| Crystal | Space group | Case | Theory | Remark | Result |
|---|---|---|---|---|---|
| GaAl7N8 | Cm, no. 8 | palladium interstitial (Pd_i), alloy with ordered site occupancies | G0W0@r2SCAN + r2SCAN relaxation energies | a lower state may be missing; less sure for a partly filled d or f shell; the host's gap may be too narrow; not converged with the cell's size; not checked against measurements | E(−/2−) - E_VBM 5.18 eV |
| α-quartz SiO2 | - | hydrogen–carbon defect pair (H_i–C_Si), net spin moment: 0 μB for charge +1, 1 μB for charge 0, metastable defect configuration for charge +1 | HISS | it has rearranged away from the named sites; one charge is never the lowest (negative U) | ΔQ (+1/0) 2.90 amu^½ Å; maximum atomic displacement between charge states +1 and 0 0.63 Å |